We ran r2SCAN meta-GGA on the (100) surface of HfTiMo2Si4 (C2/m) (6.3 Å film) and found that its mean nearest-neighbour (NN) spacing is 2.443 Å, its geometric slab thickness excluding atomic radii is 4.763 Å and its minimum nearest-neighbour distance is 2.341 Å.
We ran PBE+D3(BJ) on a sheet of WMoTe4 (Cm) (3 layers) and found that its mean nearest-neighbour (NN) spacing is 2.719 Å, its thickness excluding van der Waals radii is 17.39 Å and its average spacing between adjacent layers is 6.878 Å.
We ran DFT (PBEsol) on the (1 0 0) orthorhombic Na2LiTe3 surface (Cmcm) (14.1 Å thick film) and found that its mean nearest-neighbour (NN) spacing is 3.016 Å, its geometric slab thickness excluding atomic radii is 11.39 Å and its minimum nearest-neighbour distance is 2.964 Å.
We ran DFT (PBE) on a sheet of Mo4Te7Se and found that its mean nearest-neighbour (NN) spacing is 2.667 Å, its thickness excluding van der Waals radii is 3.681 Å, its a is 7.029 Å, its mean separation ⟨d⟩ between selenium and its 3 closest neighbors is 2.553 Å and its mean separation ⟨d⟩ between tellurium and its 3 closest neighbors is 2.729 Å.
We ran DFT (PBEsol) on the (010) surface of CoWP (Pnma) (3.7 Å film) and found that its mean nearest-neighbour (NN) spacing is 2.273 Å, its geometric slab thickness excluding atomic radii is 2.190 Å and its minimum nearest-neighbour distance is 2.179 Å.
We ran r2SCAN meta-GGA on the (1 0 0) orthorhombic W2MoGe2Si4 surface (Fmm2) (4.6 Å thick film) and found that its mean nearest-neighbour (NN) spacing is 2.545 Å, its geometric slab thickness excluding atomic radii is 3.207 Å and its minimum nearest-neighbour distance is 2.444 Å.
We ran DFT (PBEsol) on a (311) thin film of Rh (roughly 11 Å in thickness, outermost Rh sites occupied by Pt) and found that its mean nearest-neighbour (NN) spacing is 2.642 Å, its thickness excluding van der Waals radii is 10.12 Å and its substituent–host nearest-neighbor distance in the film is 2.643 Å.
When the (001) surface of Pd3Ni (C2/c) (8.8 Å film) is calculated with DFT (PBEsol), the mean nearest-neighbour (NN) spacing is 2.588 Å, the geometric slab thickness excluding atomic radii is 6.717 Å and the minimum nearest-neighbour distance is 2.528 Å.
When a sheet of TaNbWSe4S2 (Cm) (1 layer) is calculated with PBE+D3(BJ), the mean nearest-neighbour (NN) spacing is 2.492 Å, the thickness excluding van der Waals radii is 3.519 Å, the a is 3.344 Å and the cell parameter along the b axis is 17.36 Å.
We ran DFT (PBEsol) on the (1 1 0) orthorhombic GaAlAs2 surface (Pmn21) (7.2 Å thick film) and found that its mean nearest-neighbour (NN) spacing is 2.500 Å, its geometric slab thickness excluding atomic radii is 6.994 Å and its minimum nearest-neighbour distance is 2.390 Å.
We ran DFT (PBEsol) on the (110) surface of anatase TiO2 (I41/amd) (4.0 Å film) and found that its mean nearest-neighbour (NN) spacing is 1.823 Å, its geometric slab thickness excluding atomic radii is 2.798 Å and its minimum nearest-neighbour distance is 1.784 Å.
When the (1 0 0) tetragonal YTiSi surface (P4/nmm) (10.1 Å thick film) is calculated with DFT (PBE), the mean nearest-neighbour (NN) spacing is 2.739 Å, the geometric slab thickness excluding atomic radii is 8.026 Å and the minimum nearest-neighbour distance is 2.589 Å.
We ran PBE+D3(BJ) on a two-dimensional (2D) nanosheet of monoclinic Mo4S3Te5 (Pm) (1 ML) and found that its mean nearest-neighbour (NN) spacing is 2.562 Å, its thickness excluding van der Waals radii is 10.57 Å, its a is 3.308 Å and its cell parameter along the b axis is 6.009 Å.
We ran DFT (PBE) on the (1 0 0) tetragonal MgZnF4 surface (P-421m) (7.1 Å thick film) and found that its mean nearest-neighbour (NN) spacing is 1.975 Å, its geometric slab thickness excluding atomic radii is 6.811 Å and its minimum nearest-neighbour distance is 1.937 Å.
When a two-dimensional (2D) nanosheet of rhombohedral WSTe (R3m) (2L) is calculated with PBE+D3(BJ), the mean nearest-neighbour (NN) spacing is 2.525 Å, the thickness excluding van der Waals radii is 9.956 Å and the average spacing between adjacent layers is 6.548 Å.
When the (0 0 1) rock-salt HfC surface (13.8 Å thick film) is calculated with DFT (PBEsol), the mean nearest-neighbour (NN) spacing is 2.257 Å, the geometric slab thickness excluding atomic radii is 11.53 Å and the minimum nearest-neighbour distance is 2.202 Å.